Simulation summary

At the GGA-PBE level, Pd3PtSe8 (R-3) (remark: doubtful: it includes the strain energy of another functional's geometry) shows a PdSe<sub>2</sub>–PtSe<sub>2</sub> mixing energy (Pa-3 endmembers as reference) of 4.001 meV per atom.